C₂H₆Zn (P2₁/c), P = 1.5 GPa | PET-OMat-S+D3(BJ) (machine-learned potential) (remark: without LO-TO splitting) | highest zone-center phonon frequency 3078 cm⁻¹
ordered Sr₀.₂₅Ca₀.₇₅S (P4/mmm), [110] axis strained uniaxially by -1.5% | PBEsol (remark: without LO-TO splitting) | highest zone-center phonon frequency 283 cm⁻¹
3R graphite (C), [11̄00], [112̄0] shear strain component = +3.38% | optB88-vdW (remark: without LO-TO splitting) | highest zone-center phonon frequency 1575 cm⁻¹ [measured: unstrained C (diamond, Fd-3m): highest zone-centre phonon = 1332 cm⁻¹ (single crystal, Raman)]
ZnSiAs2 (R3m) | r2SCAN (remark: without LO-TO splitting) | highest zone-center phonon frequency 441 cm⁻¹